compound	space group	functional	mixing enthalpy with respect to R3 Ba$_{3}$La$_{4}$O$_{9}$ and R3 Sr$_{3}$La$_{4}$O$_{9}$ [meV atom⁻¹]
Ba2SrLa4O9	R3	r2SCAN	-2.469